Simulation summary

ordered Zr0.25Ti0.75O2 (#115), under uniaxial strain of -1.5% in the [001] direction by DFT (PBEsol) → theoretical band gap 1.96 eV
double perovskite Ba2NaOsO6 by DFT (PBEsol) (remark: doubtful) → ΔHf -2.08 eV per atom
Cd2HgTe3 (#119), biaxially strained by -2.4% in the (001) plane by Stillinger-Weber (force field) → lowest optical phonon frequency at Γ (imaginary shown as negative) 51.56 cm-1
ordered MnSe0.5Te0.5 (#115) by DFT (PBE) (remark: not the ground state; doubtful) → electronic DOS in a window of about ±0.2 eV centered on the Fermi energy 0.192 states/eV per atom, spin polarization near the Fermi level -26.07 %
ZnSiO3 (zinc metasilicate) (#155) by DFT (PBE) (remark: doubtful) → harmonic average of the effective mass of holes over crystal directions 1.317 m_e
Al3Ni2 (#166), biaxially strained by +1% in the (11-20) plane by EAM (force field) → strain energy 1.106 meV atom⁻¹, avg. in-plane stress (+ = tension) 1.221 GPa
MgBi (#187), biaxially strained by +2% in the (0001) plane by RPBE → electronic DOS in a window of about ±0.2 eV centered on the Fermi energy 0.526 states/eV per atom, mean Fermi velocity ⟨vF⟩ 9.745 10⁵ m/s
BaSrTi2O6 (Pm), +0.75% uniaxial strain along [010] by DFT (PBEsol) (remark: doubtful: the cells may differ in a second way, such as a distortion that only some of them made, so their differences needn't come from the stated change) → harmonic average of the effective mass of holes over crystal directions 1.153 m_e, strain energy 0.616 meV atom⁻¹, uniaxial stress (tension positive) 1.824 GPa
TaWN2 (#25) by r2SCAN meta-GGA → electronic DOS in a window of about ±0.2 eV centered on the Fermi energy 0.383 states/eV per atom, mean Fermi velocity ⟨vF⟩ 5.147 10⁵ m/s
Ti3Ag5 (#123) by PET-OMat-S (machine-learned potential) (remark: without LO-TO splitting) → ω_max(Γ) 213 cm-1
WReS2Te2 (#187) by PBE+D3(BJ) → ΔHf -0.34 eV per atom
ordered In0.5Ga0.5SbN2 (#156) by PET-OMAD-S (machine-learned potential) → cell volume per atom 16.7 Å^3/atom